Formula	Space group	Functional	Theoretical density [g cm⁻³]	Energy above the convex hull of competing phases [meV atom⁻¹]	Energy of cohesion [eV/atom]
Li3CuO2	I-42d	DFT (r2SCAN)	3.67	203	3.82